Calculated properties

LDA predicts that GaZnMgPN4 in Pc, #7 (remark: doubtful: it includes the strain energy of another functional's geometry) has a Mg2GaPN4–Zn2GaPN4 mixing energy (Pmn21 endmembers as reference) of -4.568 meV atom⁻¹.